Simulation summary

clean (110)-oriented AlAs surface, reaction Ga(C2H5)3(g) → Ga(C2H5)2* + C2H5* (dissociative adsorption; Ga(C2H5)2 goes to the As atom and C2H5 to the Al atom) at two bonded surface atoms (bare Al and bare As), surface supercell of 1.36 nm² by transition-state theory on rev-vdW-DF2//r2SCAN+rVV10 (remark: r2SCAN+rVV10 missed its lab check on barriers; a lower path may exist) => log10 of the rate constant of crossing the barrier in s⁻¹ (from the adsorbed state, 400 °C) 10.9, log10 of the rate constant of crossing the barrier in s⁻¹ (from the adsorbed state, 550 °C) 11.2, log10 of the rate constant of crossing the barrier in s⁻¹ (from the adsorbed state, 700 °C) 11.4
CH3OH* → CH3O* + H* on ethylbenzene-precovered Ru(10-15) (1.8 molecules/nm²), 1.69 nm² cell, PhEt: ethylbenzene by r2SCAN+rVV10//rev-vdW-DF2 (remark: the same calculation in rev-vdW-DF2 missed its lab check on clean surfaces' barriers; the clean surface's cell may differ in width) => energy of the transition state less that on the clean surface, both relative to the gas 0.33 eV
the reaction Pt(Cp)* + H* → Pt* + CpH* on Pt(111) by optB88-vdW//rev-vdW-DF2 (remark: this method puts whole depositions too far uphill) => reaction energy (each species adsorbed separately) 0.18 eV
Mg1 O1 (space group Fm-3m), Li atom occupying a Mg lattice site paired with a Na atom occupying a Mg lattice site, lowest formation energy configuration for each q by DD-r2SCAN (remark: the supercell may bias an open shell's anisotropy; not checked against measurements) => slope of the formation energy with tensile biaxial strain in the (001) plane (charge 0, minimum over orientations) -115 meV/%, slope of the formation energy with tensile biaxial strain in the (001) plane (charge 0, maximum over orientations) -96 meV/%, slope of the formation energy with tensile strain under uniaxial stress along [110] (charge 0, minimum over orientations) -89 meV/%, slope of the formation energy with tensile strain under uniaxial stress along [110] (charge 0, maximum over orientations) -19 meV/%
(100) surface of silicon, initially bare with p(2×2) buckled dimers, after addition of 8.5 fluorine atoms per square nanometer, one impact of a neutral 25 eV Ar atom, at normal incidence onto a 0 K slab, aimed 0.1 Å from the highest Si, flight line 0.78 Å from F (height 1.4 Å above the top) and 0.10 Å from Si (at the top) by RPBE on r2SCAN geometries (remark: not checked against measurements; one trajectory, not a mean) => lasting energy change (of the relaxed slab and whatever left it, at rest, over the untouched slab and the free projectile) 3.26 eV
rutile SnO2(110) bearing terminal and bridging OH at 4.7 and 4.7 nm⁻² respectively, C atom (in CH3In; bonded to 3 H and In) of the adsorbed product of the step O-H* + O-InMe2* → (O)2InMe* + CH4 (earlier: InMe3 binds at O-H and loses Me as CH4), adsorbate coverage of 0.78 per nm² by r2SCAN+rVV10 (remark: the product may have lower forms) => bond length C-H 1.09 Å, bond length C-In 2.14 Å, height above the adsorbate-free surface's top heavy atom 2.5 Å
initially bare 4H-SiC(11-20) after adsorption of 3.7 O per nm², removal of one surface atom as Si(g), cell area 1.07 nm² by r2SCAN+rVV10 (remark: not checked against measurements; a lower structure may exist; a rebuilt layer, which a real surface needn't reach; an upper bound) => removal energy (at the easiest site found, with any ligands taken from the surface) 8.09 eV
monoclinic HfO2 (space group P2_1/c), F atom occupying an O lattice site paired with an In atom occupying a Hf lattice site, lowest formation energy configuration for each q by HSE06 (remark: the supercell may bias an open shell's anisotropy; not checked against measurements) => lowest principal value of the elastic dipole (positive if it expands the crystal) (charge +1, Fermi level at the valence band top) 2.9 eV, middle principal value of the elastic dipole (positive if it expands the crystal) (charge +1, Fermi level at the valence band top) 5.4 eV, highest principal value of the elastic dipole (positive if it expands the crystal) (charge +1, Fermi level at the valence band top) 7.0 eV
reaction AlCpCl* → AlCl* + (Cp)* on Al/Ir-terminated IrAl(110) by harmonic transition-state theory on r2SCAN+rVV10//rev-vdW-DF2 (remark: the same calculation in rev-vdW-DF2 missed its lab check on barriers; an adsorbate's ring lies on the surface, and has nearly left its metal) => log10 of the forward rate constant in s⁻¹ (200 °C) 7.5, log10 of the forward rate constant in s⁻¹ (300 °C) 8.6, log10 of the forward rate constant in s⁻¹ (400 °C) 9.3
reaction Ir(EtCp)(cod)* + O* → Ir(EtCp)* + cyclo[CH(O)CH2CH2CHCHCH2CH2CH]* on Ir(211) precovered with 7.7 O per nm², 1.82 nm² cell, cod: 1,5-cyclooctadiene by optB88-vdW//rev-vdW-DF2 (remark: the same calculation in rev-vdW-DF2 missed its lab check on clean surfaces' barriers; the path may rise further; only an estimate, as no saddle converged; further bonds break past the saddle) => activation barrier from the separately adsorbed reactants 2.94 eV
initially bare Cu(111), then modified (added I: 1.5 per nm²), recoil ejection of CuI from the surface, kick along the outward normal to the group CuI as a whole with ligands that it shared with its neighbours, which has 9 Cu-Cu and 2 I-Cu bonds to the surface and whose Cu lies 2.22 Å below the highest atom, 0.66 nm² cell at 0 K by r2SCAN (remark: this method missed its lab check on differences between elements' cohesive energies) => frozen-atom removal energy (to take neutral CuI far away with every atom frozen) 4.84 eV
wurtzite AlN (space group P63mc), Hf on Al's site next to interstitial N, charge +1, spin 1/2, about C1 symmetry, nucleus: Al with 4 N at 1.86 to 1.93 Å, 2.35 Å from the atom with the most spin by DD-PBE0 on HSE06 geometries (remark: the isotropic part lacks core polarization) => isotropic ²⁷Al hyperfine coupling a 22.3 MHz, axial ²⁷Al hyperfine coupling b (A∥ = a + 2b) 4.54 MHz
aqueous reaction CH3C(O)OOH + H16GeOSi9 (SMILES [OH][Ge]12[SiH2][SiH]3[SiH2][SiH]([SiH2][SiH]([SiH2]3)[SiH2]1)[SiH2]2) → CH3COOH + H16GeO2Si9 (SMILES [OH][Ge]12[O][SiH2][SiH]3[SiH2][SiH]([SiH2][SiH]([SiH2]3)[SiH2]1)[SiH2]2), purely implicit solvation in pure water, undissociated molecules at 1 M by LC-ωPBE-D3(BJ)/SMD//B3LYP-D4 (remark: checked against only a few measurements) => Gibbs energy of reaction at 25 °C -418.6 kJ/mol
amorphous phase of In-Ga-Zn-O with 1:2:1 cation stoichiometry, O atom (of a hydroxyl; neighbours Ga at 2.03 Å (which has 5 O), Zn at 2.04 Å (4 O), In at 2.16 Å (6 O); H at 0.994 Å; 0.99 Å from the defect) at interstitial H (charge +1; as a hydroxyl; nearest metals Zn at 2.4 Å, Ga at 2.5 Å, In at 2.7 Å, Zn at 2.8 Å and Zn at 2.9 Å), 1 eV broadening applied, energy calibrant: measured ZnO peak by r2SCAN with half a core hole (remark: not checked against measurements; a learned potential made the glass) => peak cross-section of the O K-edge absorption (1st of 2 peaks) 0.74 Mb, peak cross-section of the O K-edge absorption (2nd of 2 peaks) 1.59 Mb
alpha-quartz SiO2 (space group P3_221), N atom occupying an O lattice site paired with a Sn atom occupying a Si lattice site, lowest formation energy configuration for each q by DD-r2SCAN (remark: not checked against measurements) => relaxation volume (charge 0) 16.8 Å³
ordered Hf0.5Zr0.5O2 (space group P2_1), Re atom occupying a Zr lattice site, chemically ordered alloy by HSE06 (remark: spin-orbit coupling matters here, and is left out; less sure for a partly filled d or f shell; a charge may not be stable; the host's gap may be too narrow) => transition level above valence band (-1/-2) 4.87 eV, transition level below conduction band (-1/-2) 0.86 eV, transition level above valence band (-2/-3) 4.89 eV, transition level below conduction band (-2/-3) 0.85 eV, transition level above valence band (-3/-4) 4.96 eV, transition level below conduction band (-3/-4) 0.78 eV
V_Ga near the interface of Al2O3 on Ga-terminated GaAs(001), interface 1, upper (001) surface of GaAs, cation-terminated, adjoining Al2O3: site 6.1 Å within GaAs, bonded to 4 As by HSE06 (remark: one site in one model; a metastable level; the defect moves or rebonds away from this site; not converged with the cell's size; this method missed its lab check) => transition level above valence band of GaAs (+1/0) 0.94 eV, transition level below conduction band of GaAs (+1/0) 0.31 eV, transition level above valence band of amorphous Al2O3 (+1/0) 3.67 eV, transition level below conduction band of amorphous Al2O3 (+1/0) 1.76 eV
amorphous In-Ga oxide (In:Ga = 1:1), O atom (bonded to 1 In and 3 Ga at 1.95 to 2.33 Å), defect-free, quenched sample 5 by LAK on r2SCAN geometries (remark: such values missed their lab check; a learned potential made the glass) => quadrupole coupling C_Q of ¹⁷O 2.58 MHz
gas-phase oxidative addition Ru(PhEt) + HBr → RuH(PhEt)Br, PhEt: ethylbenzene by collision theory for hard spheres 5 Å across (remark: not checked against measurements; no saddle was found, and the real rate may be far lower; needs a change of spin, so may be far slower; may be far slower at low pressure) => log10 of an upper bound on the rate constant in cm³ molecule⁻¹ s⁻¹ (100 °C, singlet path, high-pressure limit) -9.5, log10 of an upper bound on the rate constant in cm³ molecule⁻¹ s⁻¹ (200 °C, singlet path, high-pressure limit) -9.5, log10 of an upper bound on the rate constant in cm³ molecule⁻¹ s⁻¹ (300 °C, singlet path, high-pressure limit) -9.4, log10 of an upper bound on the rate constant in cm³ molecule⁻¹ s⁻¹ (400 °C, singlet path, high-pressure limit) -9.4
second transition state in the aqueous cleavage of the Hf-O bond of Hf(OH)3-OZr(OH)3 (a cluster model of doped or mixed HfO2) by HCl, 3 further explicit waters, etchant at 1 mol/L, its parts already together, a path on which the metal first binds the new group; at this point: Hf-O breaks by B3LYP-D4/C-PCM => Hf-O distance (bond to the leaving group) 3.020 Å, magnitude of the imaginary frequency 100 cm-1
bilayer of H-MoSeTe (Te-Mo-Se from the bottom) on H-MoSeTe (Se-Mo-Te from the bottom) sliding from AbA BcB to AbA CaC stacking, atomic planes listed from the bottom, A/B/C for anions and a/b/c for cations by LDA (remark: not checked against measurements) => energy of a shear domain wall (Frenkel-Kontorova model) 0.967 eV/nm, energy of a tensile domain wall (Frenkel-Kontorova model) 1.532 eV/nm, width of a tensile domain wall (Frenkel-Kontorova model) 5.66 nm
a bilayer of SnSSe (Se-Sn-S from the bottom) on GaSe in AbbA CbA stacking, sites lettered from the bottom, anions in capitals, strained to a common lattice by HSE06 on r2SCAN+rVV10 geometries (remark: not checked against measurements) => valence band maximum relative to the vacuum above (at 0.21 of the way from Γ to K) -6.551 eV, share of the valence band maximum on layer 1 from the bottom 89 %, share of the valence band maximum on layer 2 from the bottom 11 %, conduction band minimum relative to the vacuum above (at M) -5.206 eV, share of the conduction band minimum on layer 1 from the bottom 3 %, share of the conduction band minimum on layer 2 from the bottom 97 %
Ni1 Si2 (space group Fm-3m), neutral Si vacancy, chemical potentials bounded by the elemental phases or spontaneous vacancy formation, competing compounds not considered by r2SCAN (remark: not checked against measurements) => formation energy (Ni-rich) 0.00 eV, formation energy (Si-rich) 0.17 eV
Mn substituting for Si at the coincidence interface of C54 TiSi2(001) with Ta-terminated WC-type TaN(0001), one solute per 1.38 nm² of interface, 7:19 surface-cell match, rotation angle 4.2°, TaN under -1.2% and -1.8% in-plane strain, a shortest, c longest by r2SCAN (remark: not checked against measurements; an idealized interface, with no sites tried inside the TaN; may depend strongly on the coverage; the host has moments that may be an artifact; the solute relaxes over 1 Å off that site) => segregation energy from a substitutional site in bulk TiSi2 (negative if bound) (most stable site) -1.59 eV